Simulation summary

Calculations on KGeP (R3m) with RPA@r²SCAN yield a formation energy per atom of -0.4 eV per atom.

Calculations on CrAg$_{3}$Te$_{4}$ (Imm2) with PBEsol yield a formation energy per atom of 0.1 eV per atom.

Calculations on MoW$_{2}$C (Cmcm) with r²SCAN yield a formation energy per atom of 0.2 eV per atom.

Calculations on ordered Hf$_{0.5}$Zr$_{0.5}$B (P4/mmm) with PBEsol yield a formation energy per atom of -0.4 eV per atom.

Calculations on ordered CuS$_{0.5}$Te$_{0.5}$ (R3m) with r²SCAN yield a formation energy per atom of -0.1 eV per atom.

Calculations on ScMnTiSi$_{2}$ (C2/m) with MS-B86bl (remark: doubtful: it includes the strain energy of another functional's geometry) yield a formation energy per atom of -0.6 eV per atom.

With SevenNet-0 (machine-learned potential), we obtain for EuCuBi (P6$_{3}$/mmc) a formation energy per atom of -0.5 eV per atom.

With HSE06, we obtain for CoIr$_{3}$ (I4/mmm) (remark: doubtful: it includes the strain energy of another functional's geometry) a formation energy per atom of -0.1 eV per atom.

With r²SCAN, we obtain for Ti$_{4}$SiC$_{3}$ (P6$_{3}$/mmc) a formation energy per atom of -1.0 eV per atom.

Calculations on MnFeSi$_{4}$ (P4/mmm) with PBEsol yield a formation energy per atom of -0.5 eV per atom.

Calculations on C12H16Cl2AgN4O8 (P-1) with SCAN+rVV10 yield a formation energy per atom of -0.1 eV per atom.

Calculations on PuS (P63/mmc) (started as wurtzite) with r²SCAN yield a formation energy per atom of -1.9 eV per atom. Experimentally, PuS (Fm-3m) has a formation enthalpy of -105 kcal/mol (298 K).

Calculations on Ti$_{3}$SSe$_{3}$Te$_{2}$ (P3m1) with HSE06+D3(BJ) (remark: doubtful: it includes the strain energy of another functional's geometry) yield a formation energy per atom of -1.2 eV per atom.

Calculations on In5Sn3 (P4/mmm) with LDA yield a formation energy per atom of 0.0 eV per atom.

Calculations on LaCu$_{3}$O$_{4}$ (Pm$\bar{3}$n) with SevenNet-0 (machine-learned potential) yield a formation energy per atom of -1.4 eV per atom.

Calculations on TaTi$_{3}$C$_{2}$Ge$_{2}$ (Pmm2) with PET-OMat-S (machine-learned potential) yield a formation energy per atom of -0.3 eV per atom.

Calculations on SrAg$_{2}$SiTe$_{4}$ (I222) with PBEsol yield a formation energy per atom of -0.4 eV per atom.

With PET-OMat-S (machine-learned potential), we obtain for TiSn2PtTe8 (Cm) (remark: doubtful: it includes the strain energy of another functional's geometry) a formation energy per atom of -0.3 eV per atom.

Calculations on AsSb (P63/mmc) with r²SCAN+D3(BJ) yield a formation energy per atom of 0.2 eV per atom.

With PBEsol, we obtain for ordered Hg$_{0.5}$Zn$_{0.5}$Se (Ima2) a formation energy per atom of -0.4 eV per atom.

With PBEsol, we obtain for silver bismuth telluride (P4/mmm) a formation energy per atom of 0.0 eV per atom.

With MS-PBEl, we obtain for Zr2PtS2Se4 (P3m1) (remark: doubtful: it includes the strain energy of another functional's geometry) a formation energy per atom of -1.0 eV per atom.

With r²SCAN+rVV10, we obtain for Ti2Nb2Cr6CoNi (P2/m) a formation energy per atom of 0.1 eV per atom.

Calculations on WNb$_{2}$MoAs$_{4}$ (Pmm2) with LDA (remark: doubtful: it includes the strain energy of another functional's geometry) yield a formation energy per atom of -0.4 eV per atom.

Calculations on MgHg7S4Se4 (P3m1) with r²SCAN (remark: doubtful) yield a formation energy per atom of -0.4 eV per atom.

Calculations on ordered GeS$_{0.4}$Se$_{1.6}$ (C2/m) with rev-vdW-DF2 yield a formation energy per atom of -0.2 eV per atom.

With r²SCAN, we obtain for BaIrPbO$_{6}$ (P312) a formation energy per atom of -1.4 eV per atom.

With r²SCAN+rVV10+SOC, we obtain for SrAg$_{2}$Pb$_{2}$ (P4/nmm) a formation energy per atom of -0.3 eV per atom.

With RPA@PBEsol, we obtain for NbCo2Ir (Fm-3m) (remark: doubtful: it includes the strain energy of another functional's geometry) a formation energy per atom of 0.0 eV per atom.

Calculations on Ag$_{8}$Cu (C2/m) with r²SCAN (remark: doubtful: it includes the strain energy of another functional's geometry) yield a formation energy per atom of 0.0 eV per atom.

Calculations on Co$_{4}$Al$_{3}$Si (R3) with PET-OMat-S (machine-learned potential) yield a formation energy per atom of -0.5 eV per atom.

With MACE-MPA-0 (machine-learned potential), we obtain for Na$_{3}$Ag$_{3}$Sb$_{2}$ (R$\bar{3}$m) a formation energy per atom of -0.3 eV per atom.